carbon on the oxygen site with added fluorine near the interface of a-SiO2 on a-InGaZnO4, in the amorphous InGaZnO4, 1.7 Å away from interface 1 | HSE06 (remark: one site in one model; a metastable level; the passivant doesn't stay bonded at the defect; includes a wider rearrangement of the stack; an unsure charge correction; this method missed its lab check) | Fermi level above the amorphous InGaZnO4 VBM at which charge states +4 and +3 have equal formation energy: 1.18 eV